First-principles data

## USc2Rb2Te6 [C2/m]
r2SCAN+rVV10 shifted to the HSE06 gap results
computed onset above band gap: 0.09 eV
direct absorption at 589 nm: 0.75 per μm

## Co3Al3Si [R-3m]
r2SCAN results
width of hyperbolic range: 0.00 eV

## FeRhIr2 [I4/mmm]
r2SCAN results
field gradient Vzz (Ir): 4.14 ×10²¹ V/m²
field gradient's asymmetry (Ir): 0.00

## MgSrGe [Pnma], Sr self-interstitial
HSE06 results
remark: further charges may be stable
transition level above valence band (+2/+1): 0.37 eV
transition level below conduction band (+2/+1): 0.02 eV
transition level above valence band (+1/0): 0.39 eV
transition level below conduction band (+1/0): 0.00 eV